Computed values

When Sr3RhBi (C2/m) is calculated with r2SCAN+rVV10, the states at the Fermi level is 0.26 per eV per atom.

We ran r2SCAN meta-GGA on monoclinic ordered Ta<sub>0.5</sub>Nb<sub>1.5</sub>Ru<sub>3</sub> (P2<sub>1</sub>/m) and found that its states at the Fermi level is 0.58 per eV per atom.

When tetragonal ZnPd<sub>4</sub>Ca<sub>5</sub> (P4/mmm) is calculated with r2SCAN meta-GGA, the states at the Fermi level is 0.26 per eV per atom.

We ran r2SCAN meta-GGA on cubic Co<sub>20</sub>Ti<sub>3</sub>B<sub>6</sub> (Fm-3m) and found that its states at the Fermi level is 0.58 per eV per atom.

We ran r2SCAN meta-GGA on hexagonal Ga<sub>3</sub>Zr<sub>5</sub>S (P6<sub>3</sub>/mcm) and found that its states at the Fermi level is 0.59 per eV per atom.

We ran r2SCAN meta-GGA on DyFeGe2 (P21/m) and found that its states at the Fermi level is 0.47 per eV per atom.

When monoclinic AlAu<sub>3</sub>Ti<sub>2</sub> (P2/m) is calculated with r2SCAN meta-GGA, the states at the Fermi level is 0.46 per eV per atom.

We ran r2SCAN meta-GGA on monoclinic ZnIr<sub>2</sub>Rh<sub>6</sub> (C2/m) and found that its states at the Fermi level is 1.19 per eV per atom.